DFT results

Formula & Space group & System & Theory & Remark & Result \\
\hline
Mn2Hf2ZrS8 & C2, #5 & - & r2SCAN & - & harmonic mean of the directional hole effective masses 0.554 mₑ; largest atomic spin magnetic moment 4.383 Bohr magnetons; mixing energy relative to Mn2Zr3S8 and Mn2Hf3S8 in the C2/m structure -1.027 meV per atom \\
Ti2Si & P31m & neutral Ti vacancy (11-fold site), 27-atom cell, Si-rich & r2SCAN-L & doubtful: it includes the strain energy of another functional's geometry & E_form 2.70 eV \\
CsRbNa2Cd2O4 & C2 & - & GW (G₀W₀@r2SCAN) & - & calculated band-gap energy 2.84 eV \\
Zr3NbC2N2 & R-3m, #166 & - & MACE-MPA-0 (machine-learned potential) & - & lowest optical phonon frequency at Γ (imaginary shown as negative) 110.7 cm⁻¹ \\
GaAl2C & P63/mmc, #194 & Sn_Al, 1 in every 36 substituted & r2SCAN & doubtful & ΔE_sub 1.84 eV \\
silver sesquioxide & Fdd2, #43 & In_Ag, x_In = 8.33% & HSE06 & - & calculated width of the largest electronic gap close to EF 1.761 eV; calculated E_gap (HOMO-LUMO) 1.761 eV \\
V2RhC & P63/mmc, #194 & v_V⁰, 32-atom supercell, referenced to the pure elements & r2SCAN & - & E_form 3.81 eV \\
In3Ga2As2Sb3 & Imm2 & neutral As vacancy (next to 4 Ga), 30-atom cell, from the pure elements & PBEsol & - & E_form 2.35 eV \\